Simulation summary

r2SCAN+rVV10//rev-vdW-DF2 gives the reaction Ru(acac)* + H* → Ru* + Hacac* on Ru(10-11) (Hacac: acetylacetone (enol), acac: acetylacetonate) (remark: this method puts whole depositions too far uphill; close to its periodic image, so may depend on the cell's size) a reaction energy (each species adsorbed separately) of 0.71 eV. binary-encounter-Bethe (BEB) theory on Hartree-Fock orbitals with an ωB97M-V threshold gives gaseous GaH2(OH2) (name: aquadihydridogallium) (remark: not checked against measurements) a total electron-impact ionization cross section at 8 eV of 0.208 Å², a total electron-impact ionization cross section at 10 eV of 0.632 Å², a total electron-impact ionization cross section at 12 eV of 1.12 Å², a total electron-impact ionization cross section at 15 eV of 1.97 Å², a total electron-impact ionization cross section at 20 eV of 3.27 Å² and a total electron-impact ionization cross section at 30 eV of 5.02 Å². PBEsol (partly with r2SCAN force constants) + T-matrix and Boltzmann transport predicts that a Mg atom occupying a Zn lattice site (MgZn) in B4 ZnO (neutral, 1e20 defects/cm³, averaged over directions) (remark: the same calculation in r2SCAN missed its lab check) has a lattice thermal conductivity at 300 K (free paths limited by boundaries to 20 nm) of 9.61 W/(m K), a lattice thermal conductivity at 300 K (free paths limited by boundaries to 100 nm) of 18.6 W/(m K) and a lattice thermal conductivity at 300 K (free paths limited by boundaries to 1000 nm) of 31.1 W/(m K). DFT-HSE06 predicts that wurtzite-type AlN with scandium substituted on 27.1% of the cation sites (stress-free, one quasi-random Al35Sc13N48 cell, single domain) has a piezoelectric constant d33 of 15.8 pm/V, a piezoelectric constant d31 of -5.8 pm/V, a piezoelectric constant d15 of -2.4 pm/V and a piezoelectric constant d33,f of a clamped film (along c) of 9.41 pm/V. HSE06 on r2SCAN geometries predicts that a Ga atom (with a share of the trapped electrons; neighbours O at 1.91, 1.91 and 1.92 Å; nearest metal Zn at 2.44 Å; 2.84 Å from the defect) at interstitial H (charge -1; as a hydroxyl; nearest metals Zn at 2.3 Å, Ga at 2.5 Å, In at 2.5 Å, Zn at 2.7 Å and Ga at 2.8 Å) in amorphous oxide with a metal composition of In:Ga:Zn = 4:1:1 (remark: such values missed their lab check; a learned potential made the glass; it may ionize in a larger cell; metals trap two of the electrons, and in HSE06 such forms are almost never as stable as charge +1; the sign means little, as η is near 1) has a quadrupole coupling C_Q of ⁷¹Ga of -22.5 MHz and a field-gradient asymmetry η of 0.98. harmonic transition-state theory on r2SCAN+rVV10//rev-vdW-DF2 predicts that the reaction CH3C(CH2)CH3* → CH3C(CH2)CH2* + H* on Si-terminated Mo3Si(110) (remark: the same calculation in rev-vdW-DF2 missed its lab check on barriers) has a log10 of the forward rate constant in s⁻¹ (200 °C) of 7.0, a log10 of the forward rate constant in s⁻¹ (300 °C) of 7.9, a log10 of the forward rate constant in s⁻¹ (400 °C) of 8.4, a log10 of the backward rate constant in s⁻¹ (300 °C, per site at unit coverages) of 8.3 and a log10 of the reaction probability per collision from the gas (300 °C) of -3.0. HSE06 on r2SCAN geometries gives an O atom (bonded to 2 Ga and 1 Zn; 3.46 Å from the defect) at an O vacancy (charge 0; the missing O was bonded to 1 Ga and 2 Zn; nearest metals Zn at 1.6 Å, Ga at 1.7 Å, Zn at 1.8 Å, Zn at 2.7 Å and Zn at 3.3 Å) in amorphous InGaZnO4 (remark: such values missed their lab check; a learned potential made the glass) a quadrupole coupling C_Q of ¹⁷O of 4.82 MHz. HSE06 on r2SCAN geometries gives a Zn atom (bonded to 4 O; 3.32 Å from the defect) at an O vacancy (charge 0; the missing O was bonded to 1 In and 2 Ga; nearest metals Ga at 1.5 Å, Ga at 1.6 Å, In at 2.7 Å, Zn at 3.3 Å and In at 3.5 Å) in amorphous oxide with a metal composition of In:Ga:Zn = 1:3:2 (remark: such values missed their lab check; a learned potential made the glass) a quadrupole coupling C_Q of ⁶⁷Zn of 12.4 MHz. harmonic transition-state theory on rev-vdW-DF2 gives the reaction Ti(N(CH3)2)3(NH2)(Cp)* → Ti(N(CH3)2)2(NH2)(Cp)* + N(CH3)2* on N/Ti-terminated TiN(100) (remark: this method missed its lab check on barriers) a log10 of the forward rate constant in s⁻¹ (200 °C) of 10.1, a log10 of the forward rate constant in s⁻¹ (300 °C) of 11.1, a log10 of the forward rate constant in s⁻¹ (400 °C) of 11.7 and a log10 of the backward rate constant in s⁻¹ (300 °C, per site at unit coverages) of -1.9. transition-state theory on HSE06-D3(BJ)//r2SCAN+rVV10 gives the reaction O-H* + MoOCl4 → O-MoOCl3* + HCl at a full inhibitor layer of bis(dimethylamino)dimethylsilane (bound by SiMe2(NMe2)2 + H* → SiC4H12N* + C2H7N; 2.1 per nm²), less one molecule per cell, on a-SiO₂ slab with 4.1 surface OH per nm² (1.45 nm² cell, gas at 10 Pa) (remark: not checked against measurements; its electronic state is in doubt; one patch of a glass that a learned potential made; the adsorbed precursor is ionized, so this holds only at about one per cell; the reference layer relaxed to a lower form; the slab has a lower form; with estimated vibrations) a Arrhenius activation energy of the reaction from the adsorbed state (400 °C) of 0.96 eV and a log10 of the rate constant of the reaction from the adsorbed state in s⁻¹ (400 °C) of 5.7. HSE06 on r2SCAN+rVV10 geometries predicts that a parallel bilayer of WSe2 in AbA BcB stacking (sites lettered from the bottom, anions in capitals, in an applied vertical field D/ε0, positive upward, atoms held fixed) (remark: not checked against measurements) has an out-of-plane electronic polarizability per area over ε0 (slope of the potential step against the field) of 11.00 Å. LC-ωPBE-D3(BJ)/SMD//B3LYP-D4 gives the aqueous cleavage of the Si-Cl bond of Si(SiH3)3-Cl (a cluster model of silicon after a halogen's etch) by water (3 further explicit waters, in pure water, associative path) (remark: this method missed its lab check) a Gibbs energy of the reactant complex relative to the separated reactants (25 °C) of 21.1 kJ/mol, a Gibbs energy of the intermediate relative to the separated reactants (adduct, 25 °C) of 24.6 kJ/mol, a Gibbs energy of the second transition state relative to the separated reactants (Si-Cl breaks and H transfer, 25 °C) of 26.0 kJ/mol and a Gibbs energy of the product complex relative to the separated reactants (25 °C) of 11.2 kJ/mol. r2SCAN+rVV10 predicts that ZrO₂ in the polar orthorhombic Pca2_1 structure with Y replacing 12.5% and Si replacing 6.25% of the cations, charge-balanced by vacancies on 3.12% of the O sites (stress-free, one quasi-random Zr26Y4Si2O62 cell) has an effective coordination number of O of 3.0 and a mean bond length of O of 2.084 Å. r2SCAN+rVV10 gives a free-standing (001) film of 6 cation layers cut from θ (C2/m) Al2O3 (indexed on a 11.8 × 2.9 × 5.6 Å cell, 2×1 cell, with 2 × (O replaced by 2 F) on each face per 34 Å² cell) (remark: the same calculation in HSE06 missed its lab check; the k-mesh can miss a band edge) an ionisation energy (from the bulk band edge, mean of both faces) of 10.15 eV. ωB97X-D3(BJ) predicts that an intermediate of the gas-phase reaction SiCl(CH3)3 + Si(NH2)(OSiH3)3 → Si(CH3)3(NHSi(OSiH3)3) + HCl (singlet, whose only reacting bonds are the old H-N and the new Si-N; second reactant: a molecular model of an amino group on oxide; surface modeled: silicon oxynitride) has a H-Cl distance (bond that the reaction forms) of 1.80 Å and a H-Cl Mayer bond order (bond that the reaction forms) of 0.38. rev-vdW-DF2 gives Mo_Ni in δ-Ni₂Si(100) (Ni-terminated, 4.4 Å below the surface) (axes b < a < c) a height of Mo above the clean surface's top atoms of -4.24 Å, a displacement of Mo from the lattice site of 0.17 Å, a distance from Mo to the nearest Si of 2.47 Å, a distance from Mo to the nearest Ni of 2.62 Å, a Bader charge of Mo of 0.36 e and a largest displacement of a host atom of 0.26 Å.